Simulation summary

We ran r2SCAN+rVV10 on the etch step (*N)SiF3 + HF(g) → *NH + SiF4(g) (HF breaking the last Si-N back bond, with a neighbouring group of the surface as the proton's relay; once the site has reacted with 2 HF) on amorphous Si3N4 with 4.3 NH2 and 4.3 NH per nm² (at the Si that starts bonded to F at 1.58, F at 1.58, F at 1.58 and N at 1.67 Å, whose 1.67 Å bond breaks, 1.16 nm² cell) (remark: not checked against measurements; one patch of a glass that a learned potential made; one site of one small amorphous model; the surface is metastable, as it has a lower form) and found that its pre-reaction adsorption energy (negative = favorable) is -0.81 eV and its reaction energy E_rxn (separated reactants to separated products, best of the sites sampled) is -0.14 eV.
When the etch step (*O)3SiF + HCl(g) → (*O)2SiClF + *OH (HCl breaking the Si-O back bond; once the site has reacted with 1 HF) on bare α-quartz SiO₂(0001) closed by siloxane bridges (lateral cell size: 1.44 nm²) is calculated with rev-vdW-DF2//r2SCAN+rVV10 (remark: not checked against measurements), the pre-reaction adsorption energy (negative = favorable) is -0.23 eV, the product energy minus the sum of the isolated reactant energies is 0.73 eV and the reaction energy from separated reactants to product at the most favorable site found is 0.16 eV.